Simulation summary

Calculations on the (100) surface of TiNiAl2 [I4/mmm] (6.5 Å film) with PBE yield a specific surface energy of 1.29 J/m².
With r2SCAN, we obtain for the (11$\bar{2}$0) face of MgS$_{2}$ [R$\bar{3}$m] (21.9 Å film) a specific surface energy of 0.68 J/m².
With PW91, we obtain for the (0001) face of AuAg$_{3}$ [P6$_{3}$/mmc] (9.6 Å film) (remark: doubtful: it includes the strain energy of another functional's geometry) a specific surface energy of 0.71 J/m².
Calculations on the (100) face of ordered Cd$_{0.4}$Hg$_{0.6}$Se$_{0.2}$Te$_{0.8}$ [Imm2] (4.6 Å film) with LAK (remark: doubtful: it includes the strain energy of another functional's geometry) yield a specific surface energy of 0.15 J/m².
With r2SCAN, we obtain for the (100) face of ordered GaP$_{0.5}$As$_{0.5}$ [Pmn2$_{1}$] (5.9 Å film) (remark: doubtful: it includes the strain energy of another functional's geometry) a specific surface energy of 0.85 J/m².
Calculations on the (10$\bar{1}$0) face of TiNb$_{2}$CN$_{2}$ [P$\bar{3}$m1] (8.1 Å film) with PBE yield a specific surface energy of 2.37 J/m².
Calculations on the (100) face of monoclinic GaAlO$_{3}$ (11.8 Å film) with PBEsol yield a specific surface energy of 0.56 J/m².
Calculations on the (010) surface of Pb5S3Se2 [Immm] (6.1 Å film) with r2SCAN yield a specific surface energy of 0.15 J/m².
Calculations on the (11$\bar{2}$0) face of TiSiC$_{2}$ [R3m] (4.8 Å film) with PW91 (remark: doubtful: it includes the strain energy of another functional's geometry) yield a specific surface energy of 2.08 J/m².
Calculations on the (010) face of Fe$_{3}$CoPdNi [Amm2] (7.4 Å film) with PBEsol (remark: doubtful: it includes the strain energy of another functional's geometry) yield a specific surface energy of 2.46 J/m².
Calculations on the (010) face of Mg$_{3}$NiC$_{4}$ [Immm] (4.3 Å film) with PBEsol yield a specific surface energy of 0.91 J/m².
Calculations on the (110) surface of CsCl-type CsBr [Pm-3m] (15.0 Å film) with PBE+D3(BJ) (remark: doubtful: it includes the strain energy of another functional's geometry) yield a specific surface energy of 0.25 J/m².
Calculations on the (10$\bar{1}$0) face of InN (6.1 Å film) with r2SCAN+D3(BJ)-ATM yield a specific surface energy of 1.49 J/m².
Calculations on the (100) face of Sr$_{2}$FeO$_{3}$Cl [P4/nmm] (5.8 Å film) with PBEsol (remark: not the ground state) yield a specific surface energy of 0.90 J/m².
With rSCAN, we obtain for the (10-10) surface of wurtzite GaAs [P63mc] (3.5 Å film) (remark: doubtful: it includes the strain energy of another functional's geometry) a specific surface energy of 0.50 J/m². When GaAs (F-43m) is measured, the surface energy is 0.76 J/m² (single crystal, (110) face, double cantilever beam).
Calculations on the (11$\bar{2}$0) face of ordered InP$_{0.5}$Sb$_{0.5}$ [R3m] (6.7 Å film) with LDA yield a specific surface energy of 0.63 J/m².
Calculations on the (110) face of TiMoCoAu [P4mm] (9.0 Å film) with SevenNet-l3i5 (machine-learned potential) yield a specific surface energy of 1.64 J/m².
With SevenNet-l3i5 (machine-learned potential), we obtain for the (110) face of YSc$_{2}$N$_{3}$ [I4/mmm] (4.6 Å film) a specific surface energy of 0.82 J/m².
With LAK, we obtain for the (0001) face of β-Sn$_{3}$N$_{4}$ (5.2 Å film) (remark: doubtful: it includes the strain energy of another functional's geometry) a specific surface energy of 1.91 J/m².
With LDA, we obtain for the (001) face of PdNiSi$_{2}$ [P2$_{1}$/m] (17.8 Å film) (remark: doubtful: it includes the strain energy of another functional's geometry) a specific surface energy of 1.96 J/m².
With PBEsol, we obtain for the (010) face of ordered Hf$_{0.25}$Ti$_{0.75}$N [C2/m] (6.1 Å film) a specific surface energy of 3.03 J/m².
With BLYP, we obtain for the (100) surface of TiNiGeSi [Pmn21] (5.8 Å film) (remark: doubtful: it includes the strain energy of another functional's geometry) a specific surface energy of 0.67 J/m².
With PBE, we obtain for the (11$\bar{2}$0) face of ordered Zr$_{0.5}$Ti$_{0.5}$Ge [P$\bar{6}$m2] (5.9 Å film) a specific surface energy of 1.72 J/m².
Calculations on the (110) face of Li$_{2}$PdIn [F$\bar{4}$3m] (6.7 Å film) with PBEsol yield a specific surface energy of 0.99 J/m².
Calculations on the (11-20) surface of MgZnSe2 [P3m1] (4.1 Å film) with PET-OMat-S+D3(BJ) (machine-learned potential) yield a specific surface energy of 0.49 J/m².
Calculations on the (100) face of BaAg$_{2}$As$_{2}$ [I4/mmm] (6.7 Å film) with PET-MAD-S 1.6 (machine-learned potential) yield a specific surface energy of 0.83 J/m².
With MACE-MPA-0 (machine-learned potential), we obtain for the (001) face of Fe [Fm$\bar{3}$m] (6.8 Å film) a specific surface energy of 2.27 J/m². Experimentally, Fe (phase not stated) has a mean surface energy of 2.1 J/m² (generally measured just below melting point).
With LDA, we obtain for the (11$\bar{2}$0) face of ordered In$_{0.4}$Ga$_{0.2}$Al$_{0.4}$P [R3m] (6.0 Å film) (remark: doubtful: it includes the strain energy of another functional's geometry) a specific surface energy of 0.94 J/m².
Calculations on the (001) face of krutaite (CuSe$_{2}$) (6.1 Å film) with PBEsol yield a specific surface energy of 0.28 J/m².
Calculations on the (010) face of Ag$_{2}$CuSn [P2$_{1}$/m] (9.1 Å film) with PBEsol yield a specific surface energy of 0.82 J/m².
Calculations on the (110) face of CuAu-type NaBi (9.6 Å film) with PBEsol (remark: doubtful) yield a specific surface energy of 0.32 J/m².
Calculations on the (010) face of ordered Mg$_{0.25}$Zn$_{0.75}$O [Amm2] (3.8 Å film) with LDA (remark: doubtful: the cell's symmetry or starting geometry may have kept it from a lower structure) yield a specific surface energy of 3.16 J/m².